At the LAK level, trigonal ordered Sr0.25Ca0.75Au (#156) (remark: doubtful: it includes the strain energy of another functional's geometry) shows an energy of formation of -0.6 eV per atom. According to WC, tetragonal In2Rh (#140) (remark: doubtful: it includes the strain energy of another functional's geometry) has an energy of formation of -0.3 eV per atom. At the HSE06 hybrid DFT level, tetragonal PbZnS2 (#122) (remark: doubtful: it relaxed to a cell whose proportions differ from the given one's by over 8%) shows an energy of formation of -0.6 eV per atom. According to RPA@r²SCAN, rhombohedral CaNiSi2 (#166) has an energy of formation of -0.5 eV per atom. At the r2SCAN meta-GGA level, monoclinic Ru3Pt2Ag (#8) shows an energy of formation of 0.2 eV per atom. According to DFT (PBEsol), monoclinic In3Al3As4Sb2 (#8) has an energy of formation of -0.2 eV per atom. According to WC, Ta6PtAl2 (P-62m) (remark: doubtful: it includes the strain energy of another functional's geometry) has an energy of formation of -0.2 eV per atom. At the SCAN+rVV10 level, tetragonal Rb3OsSe4 (#139) (remark: doubtful: it includes the strain energy of another functional's geometry) shows an energy of formation of -0.6 eV per atom.